First-principles data

Compound, Symmetry, System, Method, Remark, ²⁷Al nuclear quadrupole coupling constant (NQCC) [MHz]
wurtzite AlN, "P63mc, no. 186", "Ge_Al–V_N center, charge -3, spin 1/2, about Cs symmetry, nucleus: Al with 4 N at 1.83 to 2.02 Å, 2.77 Å from the atom with the most spin", r2SCAN on HSE06 geometries, "the sign means little, as η is near 1", -8.54